With rev-vdW-DF2, we obtain for monoclinic ordered WSe0.25Te1.75 (space group #6) (remark: doubtful) a conduction-band effective mass of 0.46 mₑ. With LDA, we obtain for hexagonal WMoCo3Ni3 (space group #187) ((1+1) SL) a density of states N(E) averaged over approximately E_F ± 0.4 eV of 0.943 states/eV per atom.